Computed values

## Si7Sb in Amm2, middle pair
DFT-r2SCAN results
minimum Sb–Sb separation: 3.902 Å

## ordered GaSb₀.₁₂₅As₀.₈₇₅ in No. 42, near configuration
DFT-PBE results
minimum Sb–Sb separation: 4.164 Å

## Zn₄Cd₄SbSe₅Te₂ in No. 1, near configuration
DFT-PBE results
minimum Sb–Sb separation: 3.050 Å

## Pt4S2SbSe5 in Cm, close pair
PBE+D3(BJ) results
minimum Sb–Sb separation: 3.026 Å